Calculated properties

## rhombohedral SbBP2 in R3m, no. 160, under 4.5 GPa
PBE+D3(BJ) results
electronic DOS g(EF): 0.244 states/eV per atom
average vF: 12.90 10⁵ m/s